[r2SCAN meta-GGA] β-Ga2O3 [C2/m], C on O's site next to F on O's site, charge +1, on the O site with 3 Ga at 1.84 to 1.94 Å: Bader charge of O (one atom 3.5 Å from the defect's centre) = -1.29 e, Bader charge of O (one atom 3.7 Å from the defect's centre) = -1.30 e, Bader charge of O (one atom 3.8 Å from the defect's centre) = -1.30 e, Bader charge of Ga (one atom 4.0 Å from the defect's centre) = 1.90 e, Bader charge of Ga (one atom 4.6 Å from the defect's centre) = 1.97 e
[PBEsol + Kubo-Greenwood] amorphous HfSi2, melt-quenched, atoms at rest (remark: the same calculation in r2SCAN missed its lab check on glasses; such Si-rich glasses come out far too low; a learned potential made the glass): residual resistivity = 156 μΩ cm
[r²SCAN ΔSCF] low-density amorphous InGaZnO4 (5.24 g/cm³), In atom (with a share of the trapped electrons; neighbours O at 2.07, 2.11 and 2.12 Å; nearest metal In at 2.77 Å; 1.46 Å from the defect) at an O vacancy (charge 0; the missing O was bonded to 3 In and 1 Zn; nearest metals In at 1.5 Å, In at 2.0 Å, Zn at 2.8 Å, In at 2.8 Å and In at 3.3 Å) (remark: not checked against measurements; a learned potential made the glass): core-level In 3d binding-energy shift (relative to its element's mean in the defect-free film) = -0.21 eV
[r²SCAN-D4//ωB97X-D3(BJ)] gaseous Mo(CO)(CNMe), name: carbonyl(methyl isocyanide)molybdenum (remark: a ground state's spin is unsure): vertical ionization energy = 6.62 eV
[r²SCAN+rVV10] hydrogenated a-C containing 36 atom % H (C96H54 supercell), one Ne atom, at the bottleneck of one cell, 21-membered C ring, centered 1.44 Å from the nearest atom of the unperturbed glass, shortest contact Ne–H 1.91 Å (remark: the glass is a bond-switching model): length of the hop over the barrier = 5.4 Å, largest net move of an atom of the glass in the hop over the barrier = 0.2 Å, barrier of that single hop from its shallower side (at coarser settings) = 0.70 eV, barrier of that single hop from its deeper side (at coarser settings) = 0.84 eV
[PBEsol ΔSCF on r²SCAN+rVV10 geometries] Mo(110) with half a monolayer of O adsorbed at three-fold hollows in a (2×1) pattern, O atom (in CH3O3S; bonded to S; accepting an H bond from O) of reacted MeSO3H (split into CH3O3S (on Mo) and H (on O)), adsorbed at a surface density of 0.89 × 10¹⁴ per cm² (remark: its lab check passed, but had no case like this; other products may be lower): core-level O 1s binding energy (from the Fermi level, calibrated to one measured line) = 532.50 eV
[ωB97M-V/SMD//B3LYP-D4 with 12 explicit outer waters] acid dissociation [In(C2O4)(H2O)4]⁺ ⇌ [In(C2O4)(OH)(H2O)3] + H⁺ in water, ligand, in any protonation state: oxalate (remark: this method missed its lab check; the method's mean absolute error on like measurements is 1.6 log units; a structure keeps a stray imaginary mode): pKa at 25 °C = 4.3, standard Gibbs energy of reaction at 25 °C = 24.5 kJ/mol
[HSE06 hybrid DFT] 4H-SiC, substitutional oxygen on the carbon site neighboring substitutional arsenic on the silicon site, lowest formation energy configuration for each q (remark: not checked against measurements): relaxation volume (charge +2, Fermi level at the valence band top) = 3.2 Å³, relaxation volume (charge +2, Fermi level at the conduction band bottom) = 3.9 Å³, slope of the formation energy with tensile biaxial strain in the (001) plane (charge +2, Fermi level at the valence band top) = -202 meV/%, slope of the formation energy with tensile strain under uniaxial stress along [100] (charge +2, Fermi level at the valence band top, minimum over orientations) = -118 meV/%, slope of the formation energy with tensile strain under uniaxial stress along [100] (charge +2, Fermi level at the valence band top, maximum over orientations) = -3 meV/%
[HSE06 hybrid DFT] 2H-MoSe2, substitutional zinc on the molybdenum site: zero phonon line (hole capture at charge -2) = 1.11 eV, relaxation energy (hole capture at charge -2) = 0.06 eV, emission peak if radiative (hole capture at charge -2) = 1.05 eV, emission width at 300 K (hole capture at charge -2) = 0.13 eV
[RPBE] Cu [Fm-3m], in tension along [100], other stresses relaxed (remark: the same calculation in r2SCAN missed its lab check; in r2SCAN an instability sets in before the peak): ideal tensile strength (first peak of the true stress) = 21.6 GPa
[PBEsol on rescaled r²SCAN geometries] RuAl [Pm-3m, no. 221], freestanding 1.04 nm thick membrane with (100) surface orientation, made, 7 atomic layers, Al-terminated on both sides, ordered H adlayer of 5.6 atoms/nm² on the top surface (remark: not checked against measurements): adsorption energy per H atom (against ½ H2, negative if bound, without zero-point energy) = -0.04 eV
[harmonic transition-state theory on rev-vdW-DF2] H2O* → OH* + H* on the Si-terminated tetragonal WSi2(112) surface (remark: this method missed its lab check on barriers): log10 of the forward rate constant in s⁻¹ (200 °C) = 9.5, log10 of the forward rate constant in s⁻¹ (300 °C) = 9.9, log10 of the forward rate constant in s⁻¹ (400 °C) = 10.2, log10 of the backward rate constant in s⁻¹ (300 °C, per site at unit coverages) = -3.5, log10 of the reaction probability per collision from the gas (300 °C) = -1.8